First-principles data

LiBiO3 in R-3c; PBEsol (remark: without LO-TO splitting); maximum zone-center phonon frequency (no LO-TO splitting): 617 cm-1
NaCl-type molybdenum mononitride; PET-OMat-S (machine-learned potential) (remark: without LO-TO splitting); maximum zone-center phonon frequency (no LO-TO splitting): 209 cm-1